Computed values

According to rev-vdW-DF2, NbPtSe2Te2 in P2/m, No. 10 has a mean density of states in a window of roughly ±0.2 eV centred on EF of 0.716 states/eV per atom.
At the RPBE level, ScNbH2 in Pmmm, No. 47 (+1.6% uniaxial deformation along [100]) shows a mean density of states in a window of roughly ±0.2 eV centred on EF of 0.470 states/eV per atom and an average band velocity magnitude at EF of 3.114 10⁵ m/s.